Crystal & Case & Functional & Remark & Result \\
\hline
a single Ni adatom on Au(111) under 3% of biaxial compression & - & transition-state theory on PBEsol & not checked against measurements; the adatom is metastable, as it's lower once it enters or rearranges the surface; the prefactor is assumed, and may be tenfold off; only a scale, as the barrier is under 3 kT & per-path rate constant for hopping in the lowest-barrier direction at 250 °C 1.2e+12 s⁻¹; per-path rate constant for hopping in the lowest-barrier direction at 400 °C 2.5e+12 s⁻¹ \\
unmodified HfO$_{2}$(001) in the monoclinic phase & ordered monolayer of the thiol C6HF5S (R-SH → RS* + H*, R = pentafluorophenyl, H* on a surface anion), 2.53 × 10¹⁴ molecules/cm², 2 per cell & optB88-vdW on rev-vdW-DF2 geometries & this kind of calculation missed its lab check; such changes were mostly too negative; the surface may rebuild to a lower form; includes a rearrangement of the surface & coating-induced vacuum level shift without band bending 0.58 eV \\
a-In–Ga–Zn–O with cation ratio In:Ga:Zn = 1:4:1 & Ga atom (bonded to 4 O; 2.62 Å from the defect) at an O vacancy (charge 0; the missing O was bonded to 1 In, 1 Ga and 1 Zn; nearest metals In at 2.3 Å, Zn at 2.3 Å, Ga at 2.6 Å, Ga at 2.6 Å and Zn at 3.2 Å) & HSE06 on r2SCAN geometries & such values missed their lab check; a learned potential made the glass; it may ionize in a larger cell; includes a lasting rearrangement of the glass & NQCC C_Q for Ga-71 26.3 MHz \\
2H-AlN & O$_{N}$–C$_{N}$, charge -1, spin 1/2, about Cs symmetry, nucleus: Al with 4 N at 1.86 to 1.91 Å, 3.11 Å from the atom with the most spin, mean of 2 alike & r2SCAN on HSE06 geometries & this charge is never the stable one; the isotropic part lacks core polarization & ²⁷Al Fermi contact coupling A$_{iso}$ 30.1 MHz; ²⁷Al anisotropic hyperfine constant b (A∥ = a + 2b) 1.62 MHz \\